AgS2SeSrY (Cmcm, #63), negative charge carriers (e⁻) by HSE06 with spin–orbit coupling => absolute Seebeck coefficient S(T = 900 K) at doping level N = 1e+18 cm⁻³ -627 μV/K, absolute Seebeck coefficient S(T = 900 K) at doping level N = 1e+19 cm⁻³ -430 μV/K, absolute Seebeck coefficient S(T = 900 K) at doping level N = 1e+20 cm⁻³ -238 μV/K, absolute Seebeck coefficient S(T = 900 K) at doping level N = 1e+21 cm⁻³ -88 μV/K
C12H10Cl2HgN2O4 (P-1, #2), p-type carriers by HSE06 with spin–orbit coupling => absolute Seebeck coefficient S(T = 900 K) at doping level N = 1e+18 cm⁻³ 705 μV/K, absolute Seebeck coefficient S(T = 900 K) at doping level N = 1e+19 cm⁻³ 507 μV/K, absolute Seebeck coefficient S(T = 900 K) at doping level N = 1e+20 cm⁻³ 308 μV/K, absolute Seebeck coefficient S(T = 900 K) at doping level N = 1e+21 cm⁻³ 109 μV/K
cubic spinel Al2S4Zn, negative charge carriers (e⁻) by r²SCAN with spin–orbit coupling => absolute Seebeck coefficient S(T = 900 K) at doping level N = 1e+18 cm⁻³ -638 μV/K, absolute Seebeck coefficient S(T = 900 K) at doping level N = 1e+19 cm⁻³ -441 μV/K, absolute Seebeck coefficient S(T = 900 K) at doping level N = 1e+20 cm⁻³ -249 μV/K, absolute Seebeck coefficient S(T = 900 K) at doping level N = 1e+21 cm⁻³ -96 μV/K
DyKS2 (R-3m, #166), p-type carriers by DFT-HSE06 => absolute Seebeck coefficient S(T = 900 K) at doping level N = 1e+18 cm⁻³ 712 μV/K, absolute Seebeck coefficient S(T = 900 K) at doping level N = 1e+19 cm⁻³ 514 μV/K, absolute Seebeck coefficient S(T = 900 K) at doping level N = 1e+20 cm⁻³ 319 μV/K, absolute Seebeck coefficient S(T = 900 K) at doping level N = 1e+21 cm⁻³ 148 μV/K
filled skutterudite Fe4P12Th, p-type carriers by HSE06 with spin–orbit coupling => absolute Seebeck coefficient S(T = 900 K) at doping level N = 1e+18 cm⁻³ 451 μV/K, absolute Seebeck coefficient S(T = 900 K) at doping level N = 1e+19 cm⁻³ 283 μV/K, absolute Seebeck coefficient S(T = 900 K) at doping level N = 1e+20 cm⁻³ 121 μV/K
P5Y (P21/m, #11), p-type carriers by r²SCAN with spin–orbit coupling (remark: The undoped crystal's own electrons and holes change the coefficient by 10 μV/K or more up to 10¹⁹ per cm³ at 600 K and up to 10²⁰ at 900 K, and the second set's often at heavier doping and lower temperature too. Those values, of which some even have their sign reversed, hang on the gap, and on giving electrons and holes the same relaxation time. r2SCAN usually makes a gap too narrow. HSE06 gives these bands a gap of 0.70 eV) => absolute Seebeck coefficient S(T = 900 K) at doping level N = 1e+18 cm⁻³ -109 μV/K, absolute Seebeck coefficient S(T = 900 K) at doping level N = 1e+19 cm⁻³ 10 μV/K, absolute Seebeck coefficient S(T = 900 K) at doping level N = 1e+20 cm⁻³ 247 μV/K, absolute Seebeck coefficient S(T = 900 K) at doping level N = 1e+21 cm⁻³ 124 μV/K
AuCoSe2 (R-3m, #166), negative charge carriers (e⁻) by r²SCAN with spin–orbit coupling (remark: The undoped crystal's own electrons and holes change the coefficient by 10 μV/K or more up to 10²⁰ per cm³ at 300 K, up to 10²⁰ at 600 K and up to 10²¹ at 900 K, and the second set's often at heavier doping and lower temperature too. Those values hang on the overlap, and on giving electrons and holes the same relaxation time. r2SCAN can close a real gap. HSE06 gives these bands a gap of 0.36 eV) => absolute Seebeck coefficient S(T = 900 K) at doping level N = 1e+18 cm⁻³ -95 μV/K, absolute Seebeck coefficient S(T = 900 K) at doping level N = 1e+19 cm⁻³ -97 μV/K, absolute Seebeck coefficient S(T = 900 K) at doping level N = 1e+20 cm⁻³ -112 μV/K, absolute Seebeck coefficient S(T = 900 K) at doping level N = 1e+21 cm⁻³ -127 μV/K
CaIrIn4 (Pmma), electrons by r²SCAN with spin–orbit coupling (remark: The undoped crystal's own electrons and holes change the coefficient by 10 μV/K or more up to 10²¹ per cm³ at 300 K, up to 10²¹ at 600 K and up to 10²¹ at 900 K, and the second set's often at heavier doping and lower temperature too. Those values, of which some even have their sign reversed, hang on the overlap, and on giving electrons and holes the same relaxation time. HSE06 gives these bands no gap) => absolute Seebeck coefficient S(T = 900 K) at doping level N = 1e+18 cm⁻³ 3 μV/K, absolute Seebeck coefficient S(T = 900 K) at doping level N = 1e+19 cm⁻³ 3 μV/K, absolute Seebeck coefficient S(T = 900 K) at doping level N = 1e+20 cm⁻³ 3 μV/K, absolute Seebeck coefficient S(T = 900 K) at doping level N = 1e+21 cm⁻³ 7 μV/K
delafossite AgLuO2 (R-3m, #166), p-type carriers by r²SCAN with spin–orbit coupling => absolute Seebeck coefficient S(T = 900 K) at doping level N = 1e+18 cm⁻³ 816 μV/K, absolute Seebeck coefficient S(T = 900 K) at doping level N = 1e+19 cm⁻³ 618 μV/K, absolute Seebeck coefficient S(T = 900 K) at doping level N = 1e+20 cm⁻³ 420 μV/K, absolute Seebeck coefficient S(T = 900 K) at doping level N = 1e+21 cm⁻³ 227 μV/K
Al4BaO12Sb2 (I4/m, #87), negative charge carriers (e⁻) by r²SCAN with spin–orbit coupling => absolute Seebeck coefficient S(T = 900 K) at doping level N = 1e+18 cm⁻³ -539 μV/K, absolute Seebeck coefficient S(T = 900 K) at doping level N = 1e+19 cm⁻³ -342 μV/K, absolute Seebeck coefficient S(T = 900 K) at doping level N = 1e+20 cm⁻³ -160 μV/K
Ba6BiP3 (P21/m, #11), p-type carriers by HSE06 with spin–orbit coupling => absolute Seebeck coefficient S(T = 900 K) at doping level N = 1e+18 cm⁻³ 279 μV/K, absolute Seebeck coefficient S(T = 900 K) at doping level N = 1e+19 cm⁻³ 408 μV/K, absolute Seebeck coefficient S(T = 900 K) at doping level N = 1e+20 cm⁻³ 224 μV/K, absolute Seebeck coefficient S(T = 900 K) at doping level N = 1e+21 cm⁻³ 26 μV/K
TiS2 (P63mc), electrons by HSE06 with spin–orbit coupling => absolute Seebeck coefficient S(T = 900 K) at doping level N = 1e+18 cm⁻³ 70 μV/K, absolute Seebeck coefficient S(T = 900 K) at doping level N = 1e+19 cm⁻³ -342 μV/K, absolute Seebeck coefficient S(T = 900 K) at doping level N = 1e+20 cm⁻³ -388 μV/K, absolute Seebeck coefficient S(T = 900 K) at doping level N = 1e+21 cm⁻³ -195 μV/K
β-Ge2Hg3K2S8, p-type carriers by HSE06 with spin–orbit coupling => absolute Seebeck coefficient S(T = 900 K) at doping level N = 1e+18 cm⁻³ 613 μV/K, absolute Seebeck coefficient S(T = 900 K) at doping level N = 1e+19 cm⁻³ 416 μV/K, absolute Seebeck coefficient S(T = 900 K) at doping level N = 1e+20 cm⁻³ 226 μV/K, absolute Seebeck coefficient S(T = 900 K) at doping level N = 1e+21 cm⁻³ 85 μV/K
Li2ZrF6 (P-31m), holes by HSE06 with spin–orbit coupling (remark: The holes are so heavy that they may hop rather than move in bands, which the calculation assumes) => absolute Seebeck coefficient S(T = 900 K) at doping level N = 1e+18 cm⁻³ 982 μV/K, absolute Seebeck coefficient S(T = 900 K) at doping level N = 1e+19 cm⁻³ 784 μV/K, absolute Seebeck coefficient S(T = 900 K) at doping level N = 1e+20 cm⁻³ 586 μV/K, absolute Seebeck coefficient S(T = 900 K) at doping level N = 1e+21 cm⁻³ 387 μV/K
B2 RuTi, negative charge carriers (e⁻) by HSE06 with spin–orbit coupling => absolute Seebeck coefficient S(T = 900 K) at doping level N = 1e+18 cm⁻³ 7 μV/K, absolute Seebeck coefficient S(T = 900 K) at doping level N = 1e+19 cm⁻³ 7 μV/K, absolute Seebeck coefficient S(T = 900 K) at doping level N = 1e+20 cm⁻³ 6 μV/K, absolute Seebeck coefficient S(T = 900 K) at doping level N = 1e+21 cm⁻³ 4 μV/K
half-Heusler BiNdPd, negative charge carriers (e⁻) by DFT-HSE06 => absolute Seebeck coefficient S(T = 900 K) at doping level N = 1e+18 cm⁻³ 30 μV/K, absolute Seebeck coefficient S(T = 900 K) at doping level N = 1e+19 cm⁻³ -72 μV/K, absolute Seebeck coefficient S(T = 900 K) at doping level N = 1e+20 cm⁻³ -268 μV/K, absolute Seebeck coefficient S(T = 900 K) at doping level N = 1e+21 cm⁻³ -112 μV/K
SbSeTe (C2/m, #12), negative charge carriers (e⁻) by r²SCAN with spin–orbit coupling (remark: The undoped crystal's own electrons and holes change the coefficient by 10 μV/K or more up to 10¹⁹ per cm³ at 300 K, up to 10²⁰ at 600 K and up to 10²⁰ at 900 K, and the second set's often at heavier doping and lower temperature too. Those values, of which some even have their sign reversed, hang on the overlap, and on giving electrons and holes the same relaxation time. r2SCAN can close a real gap. HSE06 gives these bands a gap of 0.21 eV) => absolute Seebeck coefficient S(T = 900 K) at doping level N = 1e+18 cm⁻³ -23 μV/K, absolute Seebeck coefficient S(T = 900 K) at doping level N = 1e+19 cm⁻³ -32 μV/K, absolute Seebeck coefficient S(T = 900 K) at doping level N = 1e+20 cm⁻³ -103 μV/K, absolute Seebeck coefficient S(T = 900 K) at doping level N = 1e+21 cm⁻³ -91 μV/K
C2K2Pt (P-3m1, #164), negative charge carriers (e⁻) by r²SCAN with spin–orbit coupling (remark: The undoped crystal's own electrons and holes change the coefficient by 10 μV/K or more up to 10¹⁸ per cm³ at 600 K and up to 10¹⁹ at 900 K, and the second set's often at heavier doping and lower temperature too. Those values hang on the gap, and on giving electrons and holes the same relaxation time. r2SCAN usually makes a gap too narrow. HSE06 gives these bands a gap of 1.32 eV) => absolute Seebeck coefficient S(T = 900 K) at doping level N = 1e+18 cm⁻³ -164 μV/K, absolute Seebeck coefficient S(T = 900 K) at doping level N = 1e+19 cm⁻³ -388 μV/K, absolute Seebeck coefficient S(T = 900 K) at doping level N = 1e+20 cm⁻³ -234 μV/K, absolute Seebeck coefficient S(T = 900 K) at doping level N = 1e+21 cm⁻³ -79 μV/K
Ag2HgSnTe2S2 (C2), electrons by HSE06 with spin–orbit coupling => absolute Seebeck coefficient S(T = 900 K) at doping level N = 1e+18 cm⁻³ -305 μV/K, absolute Seebeck coefficient S(T = 900 K) at doping level N = 1e+19 cm⁻³ -186 μV/K, absolute Seebeck coefficient S(T = 900 K) at doping level N = 1e+20 cm⁻³ -103 μV/K
Mg3In2S6 (R3), holes by r²SCAN with spin–orbit coupling => absolute Seebeck coefficient S(T = 900 K) at doping level N = 1e+18 cm⁻³ 738 μV/K, absolute Seebeck coefficient S(T = 900 K) at doping level N = 1e+19 cm⁻³ 539 μV/K, absolute Seebeck coefficient S(T = 900 K) at doping level N = 1e+20 cm⁻³ 341 μV/K, absolute Seebeck coefficient S(T = 900 K) at doping level N = 1e+21 cm⁻³ 144 μV/K
BiSb3Te6 (R-3m), holes by r²SCAN with spin–orbit coupling (remark: The undoped crystal's own electrons and holes change the coefficient by 10 μV/K or more up to 10¹⁸ per cm³ at 300 K, up to 10¹⁹ at 600 K and up to 10²⁰ at 900 K, and the second set's often at heavier doping and lower temperature too. Those values hang on the gap, and on giving electrons and holes the same relaxation time. r2SCAN usually makes a gap too narrow. HSE06 gives these bands a gap of 0.14 eV) => absolute Seebeck coefficient S(T = 900 K) at doping level N = 1e+18 cm⁻³ 44 μV/K, absolute Seebeck coefficient S(T = 900 K) at doping level N = 1e+19 cm⁻³ 66 μV/K, absolute Seebeck coefficient S(T = 900 K) at doping level N = 1e+20 cm⁻³ 169 μV/K, absolute Seebeck coefficient S(T = 900 K) at doping level N = 1e+21 cm⁻³ 82 μV/K
delta-GeS2, p-type carriers by r²SCAN with spin–orbit coupling => absolute Seebeck coefficient S(T = 900 K) at doping level N = 1e+18 cm⁻³ 758 μV/K, absolute Seebeck coefficient S(T = 900 K) at doping level N = 1e+19 cm⁻³ 560 μV/K, absolute Seebeck coefficient S(T = 900 K) at doping level N = 1e+20 cm⁻³ 361 μV/K, absolute Seebeck coefficient S(T = 900 K) at doping level N = 1e+21 cm⁻³ 162 μV/K
IrNbS4 (Pmn21, #31), p-type carriers by r²SCAN with spin–orbit coupling (remark: The undoped crystal's own electrons and holes change the coefficient by 10 μV/K or more up to 10¹⁸ per cm³ at 300 K, up to 10²⁰ at 600 K and up to 10²⁰ at 900 K, and the second set's often at heavier doping and lower temperature too. Those values, of which some even have their sign reversed, hang on the gap, and on giving electrons and holes the same relaxation time. r2SCAN usually makes a gap too narrow. HSE06 gives these bands a gap of 0.85 eV) => absolute Seebeck coefficient S(T = 900 K) at doping level N = 1e+18 cm⁻³ -151 μV/K, absolute Seebeck coefficient S(T = 900 K) at doping level N = 1e+19 cm⁻³ -130 μV/K, absolute Seebeck coefficient S(T = 900 K) at doping level N = 1e+20 cm⁻³ 73 μV/K, absolute Seebeck coefficient S(T = 900 K) at doping level N = 1e+21 cm⁻³ 136 μV/K
BaCa(SO4)2 (P-3m1), electrons by HSE06 with spin–orbit coupling => absolute Seebeck coefficient S(T = 900 K) at doping level N = 1e+18 cm⁻³ -580 μV/K, absolute Seebeck coefficient S(T = 900 K) at doping level N = 1e+19 cm⁻³ -382 μV/K, absolute Seebeck coefficient S(T = 900 K) at doping level N = 1e+20 cm⁻³ -194 μV/K, absolute Seebeck coefficient S(T = 900 K) at doping level N = 1e+21 cm⁻³ -56 μV/K
Ga3O7V (R3m, #160), negative charge carriers (e⁻) by r²SCAN with spin–orbit coupling (remark: The electrons are so heavy that they may hop rather than move in bands, which the calculation assumes) => absolute Seebeck coefficient S(T = 900 K) at doping level N = 1e+18 cm⁻³ -884 μV/K, absolute Seebeck coefficient S(T = 900 K) at doping level N = 1e+19 cm⁻³ -685 μV/K, absolute Seebeck coefficient S(T = 900 K) at doping level N = 1e+20 cm⁻³ -487 μV/K, absolute Seebeck coefficient S(T = 900 K) at doping level N = 1e+21 cm⁻³ -286 μV/K
Na3P3O6N3H3·H2O (C2), electrons by r²SCAN with spin–orbit coupling => absolute Seebeck coefficient S(T = 900 K) at doping level N = 1e+18 cm⁻³ -555 μV/K, absolute Seebeck coefficient S(T = 900 K) at doping level N = 1e+19 cm⁻³ -358 μV/K, absolute Seebeck coefficient S(T = 900 K) at doping level N = 1e+20 cm⁻³ -173 μV/K
ordered Hg0.25Cd0.75S (P-43m, #215), negative charge carriers (e⁻) by r²SCAN with spin–orbit coupling => absolute Seebeck coefficient S(T = 900 K) at doping level N = 1e+18 cm⁻³ -381 μV/K, absolute Seebeck coefficient S(T = 900 K) at doping level N = 1e+19 cm⁻³ -197 μV/K, absolute Seebeck coefficient S(T = 900 K) at doping level N = 1e+20 cm⁻³ -72 μV/K
Pb2ZrTiO6 (I4mm), holes by r²SCAN with spin–orbit coupling => absolute Seebeck coefficient S(T = 900 K) at doping level N = 1e+18 cm⁻³ 645 μV/K, absolute Seebeck coefficient S(T = 900 K) at doping level N = 1e+19 cm⁻³ 447 μV/K, absolute Seebeck coefficient S(T = 900 K) at doping level N = 1e+20 cm⁻³ 255 μV/K, absolute Seebeck coefficient S(T = 900 K) at doping level N = 1e+21 cm⁻³ 105 μV/K
HgAl2Se4 (Fd-3m), holes by r²SCAN with spin–orbit coupling (remark: The undoped crystal's own electrons and holes change the coefficient by 10 μV/K or more up to 10¹⁸ per cm³ at 900 K, and the second set's often at heavier doping and lower temperature too. Those values hang on the gap, and on giving electrons and holes the same relaxation time. r2SCAN usually makes a gap too narrow. HSE06 gives these bands a gap of 1.27 eV) => absolute Seebeck coefficient S(T = 900 K) at doping level N = 1e+18 cm⁻³ 437 μV/K, absolute Seebeck coefficient S(T = 900 K) at doping level N = 1e+19 cm⁻³ 536 μV/K, absolute Seebeck coefficient S(T = 900 K) at doping level N = 1e+20 cm⁻³ 343 μV/K, absolute Seebeck coefficient S(T = 900 K) at doping level N = 1e+21 cm⁻³ 151 μV/K
Rb3ScCl6 (Fm-3m), holes by HSE06 with spin–orbit coupling => absolute Seebeck coefficient S(T = 900 K) at doping level N = 1e+18 cm⁻³ 832 μV/K, absolute Seebeck coefficient S(T = 900 K) at doping level N = 1e+19 cm⁻³ 633 μV/K, absolute Seebeck coefficient S(T = 900 K) at doping level N = 1e+20 cm⁻³ 435 μV/K, absolute Seebeck coefficient S(T = 900 K) at doping level N = 1e+21 cm⁻³ 236 μV/K
B5Be6CsNa2O15 (C2, #5), negative charge carriers (e⁻) by HSE06 with spin–orbit coupling => absolute Seebeck coefficient S(T = 900 K) at doping level N = 1e+18 cm⁻³ -561 μV/K, absolute Seebeck coefficient S(T = 900 K) at doping level N = 1e+19 cm⁻³ -364 μV/K, absolute Seebeck coefficient S(T = 900 K) at doping level N = 1e+20 cm⁻³ -176 μV/K
Ag3PS4 (P-43n, #218), p-type carriers by HSE06 with spin–orbit coupling => absolute Seebeck coefficient S(T = 900 K) at doping level N = 1e+18 cm⁻³ 753 μV/K, absolute Seebeck coefficient S(T = 900 K) at doping level N = 1e+19 cm⁻³ 554 μV/K, absolute Seebeck coefficient S(T = 900 K) at doping level N = 1e+20 cm⁻³ 357 μV/K, absolute Seebeck coefficient S(T = 900 K) at doping level N = 1e+21 cm⁻³ 165 μV/K